First-principles data

* Nb3Se2 in I4/mmm, No. 139: SCAN+rVV10 enthalpy of formation -0.7 eV atom⁻¹
* BaGa2S2Te2 in Cccm: PBEsol+D3(BJ) (remark: doubtful: it includes the strain energy of another functional's geometry) enthalpy of formation -1.0 eV atom⁻¹
* Li2BaGeO4 in I-42m: RPA@r²SCAN enthalpy of formation -2.4 eV atom⁻¹
* HfTiNbC3 in I4mm, No. 107: hybrid DFT (HSE06) enthalpy of formation -0.9 eV atom⁻¹
* SrH2S2 in P-3m1, No. 164: rev-vdW-DF2 enthalpy of formation -1.0 eV atom⁻¹
* SrZrAg2Zn2 in P-3m1, No. 164: PET-OMAD-S (machine-learned potential) enthalpy of formation -0.2 eV atom⁻¹
* NaTi2BiO6 in R3, No. 146: TM enthalpy of formation -2.5 eV atom⁻¹
* Co3PdMn4 in Im-3m: r²SCAN+rVV10 enthalpy of formation -0.2 eV atom⁻¹
* Cu2InGaSe2S2 in Fmm2, No. 42: PET-OMat-S (machine-learned potential) enthalpy of formation -0.5 eV atom⁻¹
* RbAlS2 in Ama2, No. 40: SG4 enthalpy of formation -1.2 eV atom⁻¹
* WNbC2 in P31m, No. 157: DFT (r2SCAN) enthalpy of formation -0.1 eV atom⁻¹
* CaCd2Sb2 in P-3m1, No. 164: DFT (LDA) enthalpy of formation -0.5 eV atom⁻¹
* AgSiP in R3m, No. 160: PET-OMat-S+D3(BJ) (machine-learned potential) enthalpy of formation 0.0 eV atom⁻¹
* Pt4Si in I4/m, No. 87: RPA@r²SCAN enthalpy of formation -0.2 eV atom⁻¹
* WZrSi2 in Imm2, No. 44: rMS-RPBEl enthalpy of formation -0.2 eV atom⁻¹
* La2Ag2SiSn in P3m1, No. 156: optB88-vdW (remark: doubtful: it includes the strain energy of another functional's geometry) enthalpy of formation -0.5 eV atom⁻¹